Formula, Space group, System, Functional, Remark, Result
triclinic Mn₄Al₁₁(102̄) surface, -, -, r²SCAN, -, electron work function 4.19 eV
CuPN₂, "I4̄2d, #122", -, DD-r2SCANH with spin-orbit coupling, -, "smallest vertical gap relative to the band gap E_g, both from DD-r2SCANH 0.28 eV"
SrZnSbF, "P4/nmm, #129", -, r²SCAN, -, E_f -1.98 eV atom⁻¹
NiPtF6, R-3, "temperature: 300, mass of: Pt, mass: 72.6", "Boltzmann equation in r2SCAN, with Pt's mass set to 72.6", without scattering by spins, "r2SCAN Boltzmann-transport lattice thermal conductivity κ_lat at 300 K, averaged over x, y and z, with the mass of one element artificially changed 12.59 W/m·K; largest eigenvalue of κ_lat (r2SCAN, phonon BTE, T = 300 K, one element's mass altered) 16.64 W/m·K; κ_lat along the lowest-conductivity axis (T = 300 K, BTE, r²SCAN, mass of one atomic species changed) 10.56 W/m·K; ratio of maximum to minimum directional lattice thermal conductivity at 300 K from the Boltzmann transport equation with r2SCAN and an altered atomic mass for one element 1.58; mean phonon thermal conductivity of the isotopically pure crystal at 300 K from the Boltzmann transport equation in r2SCAN, with the mass of one element altered 12.64 W/m·K; lattice thermal conductivity along the a axis at 300 K from the Boltzmann transport equation in r2SCAN with the atomic mass of one element changed 10.56 W/m·K"
ordered RuSe₀.₅S₁.₅, "P2₁, #4", -, "AMSET without the carriers' screening of phonons (r2SCAN's bands fitted to HSE06's, with spin-orbit coupling)", -, "POP share of the total electron scattering rate at 600 K (pure crystal) 99 %; thermoelectric power factor (PF) anisotropy ratio, best/worst axis, with electron doping optimised for the best axis (AMSET, T = 600 K) 1.0; n-type PF_max at 600 K (AMSET, best axis) 21.3 μW/(cm K²); n-type electrical conductivity from AMSET at a carrier density of 10¹⁹ cm⁻³ and T = 600 K 212 S/cm; electron mobility at n = 10¹⁹ cm⁻³ and 600 K (AMSET) 133 cm²/Vs"
Ti-Pt-Zn compound Ti₃Pt₂Zn, "P3̄m1, #164", -, r²SCAN, -, magnetic moment 0.00 μ_B/atom
iron tungsten oxide Fe₂WO₆, "Pbcn, #60", -, r2SCAN+U, -, rigidity modulus 85 GPa; E-modulus 224 GPa
monoclinic GaTe, -, -, "r2SCAN+rVV10 with the gap of HSE06, with independent particles", -, largest principal refractive index in the long-wavelength limit 3.02; WDD single-effective-oscillator energy E_o 4.5 eV